crystal  space group  system  functional  remark  result
WI₄ adsorbed on the W(110) surface  -  -  r2SCAN+rVV10//rev-vdW-DF2  the same calculation in rev-vdW-DF2 missed its lab check; some starts fell apart, so it may be short-lived  surface binding energy of the adsorbate, Eb (negative if bound) -7.72 eV; energy of formation from W(s), HI(g) and H₂(g) -8.17 eV
O at the (101̄2)[12̄10] symmetric tilt grain boundary of hcp Ru  -  lowest-energy interstitial site, one solute atom per 0.69 nm²  DFT-r2SCAN  this method missed its lab check  solute segregation energy, referenced to an interstitial site in bulk Ru (negative values favour segregation) -1.27 eV
non-crystalline In–Ga–Zn oxide with [In]:[Ga]:[Zn] = 1:1:4  -  O atom (bonded to 1 In, 1 Ga and 2 Zn; 3.38 Å from the defect) at an O vacancy (charge 0; the missing O was bonded to 4 Zn; nearest metals Zn at 1.5 Å, Zn at 1.8 Å, Zn at 1.9 Å, Zn at 2.8 Å and Zn at 3.3 Å)  LAK on r2SCAN geometries  such values missed their lab check; a learned potential made the glass  nuclear quadrupole coupling constant C_Q of ¹⁷O 1.49 MHz
OH-terminated amorphous SiO₂ (4.1 OH nm⁻²)  -  reaction [C8H11O2Si]* + Ru(tmm)(CO)3 → [C8H11O2Si]Ru(tmm)(CO)2* + CO (Ru(tmm)(CO)3 = tricarbonyl(trimethylenemethane)ruthenium) at a full inhibitor layer of trimethoxy(phenyl)silane (bound by SiPh(OMe)3 + H* → SiC8H11O2* + CH4O; 2.1 per nm²), in-plane cell area 1.45 nm², pressure of the gas 10 Pa  transition-state theory on optB88-vdW//r2SCAN+rVV10  not checked against measurements; an unconfirmed saddle; one patch of a glass that a learned potential made; the slab has a lower form; with estimated vibrations  log10(r_net / s⁻¹) per site at 150 °C, competing reactions neglected -12.6; log10(r_net / s⁻¹) per site at 250 °C, competing reactions neglected -10.5; log10(r_net / s⁻¹) per site at 350 °C, competing reactions neglected -9.1
rhombohedral ZnInGaO₄  R3m  Mg replacing Zn  DD-RSH-CAM  this charge state isn't settled  nearest-neighbor Mg-O distance (charge state +2) 1.92 angstrom; Mg off-site displacement, q = +2 0.38 angstrom; nearest-neighbor Mg-O distance (charge state +1) 1.95 angstrom; Mg off-site displacement, q = +1 0.11 angstrom; nearest-neighbor Mg-O distance (charge state 0) 1.99 angstrom; Mg off-site displacement, q = 0 0.07 angstrom
CHCHCHCHCCHC* + O* -> CCHCHCHCCHC* + OH* on Ni (111)  -  -  harmonic transition-state theory on RPBE//rev-vdW-DF2  -  200 °C forward rate constant per site at unit coverages, log10(k/s⁻¹) 1.5; 300 °C forward rate constant per site at unit coverages, log10(k/s⁻¹) 3.6; 400 °C forward rate constant per site at unit coverages, log10(k/s⁻¹) 5.0; log10 of the reverse reaction rate per site in s⁻¹ at unit coverages and 300 °C 4.1
Mg at the Cu(111)/β-Si₃N₄(0001) coincidence interface  -  solute coverage 1 atom per 0.50 nm², 9:1 coincidence cell, 0° rotation, Si₃N₄ strained -0.3% and -0.3%  DFT-r2SCAN  not checked against measurements; an idealized interface, with no sites tried inside the Si3N4; the conductor would break within itself first; the fracture surfaces are metastable; includes a transfer of charge that parted faces wouldn't have  free-surface segregation energy of a solute from a substitutional site in bulk Cu to the Si₃N₄ fracture surface (negative if bound) -1.50 eV
SiH₃CH₂CHCH₂–NiSi(010) adsorption system (nickel/silicon surface termination, Miller indices in the b < a < c setting)  -  -  RPBE//rev-vdW-DF2  the same calculation in rev-vdW-DF2 missed its lab check on binding energies  harmonic Gibbs free energy of adsorption at 10 Pa and 200 °C 0.13 eV; harmonic Gibbs free energy of adsorption at 10 Pa and 300 °C 0.45 eV; harmonic Gibbs free energy of adsorption at 10 Pa and 400 °C 0.77 eV
reaction Ir(CO)₂(g) → Ir(CO)(g) + CO(g)  -  -  ωB97M-V//ωB97X-D3(BJ)  not checked against measurements  bond dissociation energy at 0 K 1.97 eV
cubic TiN  Fm3̄m  Al diffusing by the vacancy mechanism, substitutional on the N site, paired with V_N  DFT-r2SCAN  -  Q_Bader(Al), lowest-energy state -0.33 e; magnetic moment of Al in the lowest-energy state 0.0 Bohr magnetons; ΔV_rel (ground state) 13.1 Å³; nearest aluminum-titanium separation in the lowest-energy state 2.27 angstrom; nearest aluminum-nitrogen separation in the lowest-energy state 2.95 angstrom
cubic Cu  Fm3̄m  cleavage fracture on a (111) plane decorated with W_Cu substitutional defects, W areal density 4.52 nm⁻², i.e. 1 per 4 in-plane primitive cells, uncharged cell, interlayer spacing 2.06 Å at the cut  r2SCAN+rVV10 on r2SCAN geometries  not checked against measurements  change in rigid work of separation per W atom relative to the pure crystal 0.38 eV; maximum traction under rigid separation (estimated at the r2SCAN peak-traction opening) 26.4 GPa; relative change in maximum cleavage stress with respect to the pristine crystal, estimated at the separation where the r²SCAN traction peaks 9.7 %
amorphous In-Ga oxide (In:Ga = 1:1)  -  H atom (of a hydroxyl; nearest O at 0.981 and 1.78 Å; its O has In at 2.18 Å (which has 6 O), In at 2.19 Å (6 O)) at interstitial H (charge +1; as a hydroxyl; nearest metals In at 2.7 Å, In at 2.7 Å, In at 2.7 Å, Ga at 3.0 Å and In at 3.3 Å)  LAK on r2SCAN geometries  such values missed their lab check, which had only other elements; a learned potential made the glass  ²H C_Q 0.245 MHz; asymmetry ηQ of the quadrupole coupling tensor 0.01
freestanding HfO₂ membrane with (110) faces and 6 cation layers, derived from the tetragonal P42/nmc polymorph  -  hkl in the 3.6 × 3.6 × 5.2 Å cell setting, NH-for-O substitution at 2 per 26 Å² on each face  r2SCAN+rVV10  not checked against measurements; it may have no barrier to the lower form; only metastable  CN_eff (cation layer 1 from the surface, two-face average) 5.3; CN_eff (cation layer 2 from the surface, two-face average) 6.7; CN_eff (cation layer 3 from the surface, two-face average) 6.6
Al(acac)(CH₃)₂ adsorbate on the (111) facet of molybdenum  -  acac: acetylacetonate  rev-vdW-DF2  this method missed its lab check  surface binding energy of the adsorbate, Eb (negative if bound) -3.04 eV; formation energy relative to Al(s), CH₄(g), H₂O(g) and H₂(g) 1.63 eV
reaction Ir(MeCp)(chd)* → Ir(cyclo[C(CH2)CHCHCHCH])(chd)* + H* on Ir(211)  -  chd: 1,3-cyclohexadiene  harmonic transition-state theory on r2SCAN+rVV10//rev-vdW-DF2  the same calculation in rev-vdW-DF2 missed its lab check on barriers; a pose with a barely broken bond is lower  log10 of the reverse reaction rate per site in s⁻¹ at unit coverages and 300 °C -10.5
SiCl₂SiCl₃* → SiCl₃* + SiCl₂* reaction on silicon-terminated IrSi(011) (axes b < a < c)  -  -  rev-vdW-DF2  this method missed its lab check; the barrier may be too low, as DFT didn't follow the whole path  reaction barrier measured from the adsorbed reactant 0.38 eV
Y+Nb co-substituted ZrO₂ with the tetragonal P42/nmc structure (cation-site fractions: 12.5% Y, 12.5% Nb)  -  zero pressure, one Zr₂₄Y₄Nb₄O₆₄ SQS  r2SCAN+rVV10  -  cell volume divided by the number of cation sites 34.01 Å³
Ta3N5  Cmcm  Zr on Ta's site, on the 4c site with 6 N neighbours at a mean 2.08 Å  DFT-HSE06  less sure for a partly filled d or f shell  (+3/−1) transition level above the valence band 0.78 eV; (+3/−1) transition level below the conduction band 1.49 eV
4H-SiC(0001), with one H on each top Si atom, after adsorbing 2.0 O per nm²  -  removal of one surface atom as Si(g), surface unit cell of 0.98 nm²  RPBE//r2SCAN+rVV10  not checked against measurements; a rebuilt layer, which a real surface needn't reach; an upper bound; on the hexagonally stacked one of this polytype's two terraces  E_rem, lowest value among the sites found, any ligands sourced from the surface 10.77 eV
reaction Me-amd* → CH3NC(CH3)NCH2* + H* on Ni-terminated δ-Ni2Si(100) (axes b < a < c)  -  Me-amd: N,N'-dimethylacetamidinate  rev-vdW-DF2  not checked against measurements  ΔEr (each adsorbed species calculated separately) 0.19 eV
Pt(111) with 0.9 Cl/nm² on the terrace  -  etch step *PtCl3 + *Cl → PtCl4(g) (the Pt is an adatom, and takes Cl from the terrace), surface unit cell of 1.07 nm²  transition-state theory on r2SCAN+rVV10  not checked against measurements; its electronic state is in doubt; the products lie above the transition state  log10 of the rate constant for crossing the barrier (in s⁻¹) at 25 °C 3.3; log10 of the rate constant for crossing the barrier (in s⁻¹) at 250 °C 7.3; log10 of the rate constant for crossing the barrier (in s⁻¹) at 600 °C 9.5
an O vacancy near the interface of HfO2 on Si(001)  -  2.6 Å into the amorphous HfO2 from interface 2, the lower (001) face of Si against HfO2, at a site bonded to 3 Hf  HISS  one site in one model; one charge is only metastable; the glass itself may hold the carrier; a lower structure may be missing; the same calculation in HSE06 missed its lab check  (+2/+1) charge transition level above the Si VBM 1.45 eV
sapphire (Al₂O₃)  -  Al self-interstitial, charge 0, spin 1/2, about C3 symmetry, nucleus: O with 4 Al at 1.81 to 2.02 Å, 1.81 Å from the atom with the most spin, mean of 3 alike  DFT-HSE06  the state is in doubt; the sign means little, as η is near 1  electric quadrupole interaction constant eQV_zz/h of O-17 -1.63 MHz; asymmetry of the EFG tensor 0.94
Si(110) with a monolayer of H (one on each outermost Si atom)  -  etch step (*Si)(*SiH)2SiH + MeOH(g) → (*Si)(*SiH)2Si(OCH3) + H2(g) (MeOH replacing H), 1.25 nm² supercell  HSE06-D3(BJ)//r2SCAN+rVV10  its k-points omit Γ, so the gap may be too wide  computed gap between the highest occupied and lowest unoccupied levels of the thin slab before reaction, including surface states 2.51 eV; slab valence band maximum (VBM) including surface states, relative to vacuum, before reaction -5.54 eV; position of the slab's lowest empty level prior to reaction, with the vacuum level set to zero -3.03 eV; computed band gap of the thin slab at the transition state, including surface states 2.48 eV; computed Eg (thin slab with surface states, after the step, any gaseous product desorbed) 2.52 eV; E_HOMO − E_vac of the slab (after the step, any gaseous product desorbed) -5.30 eV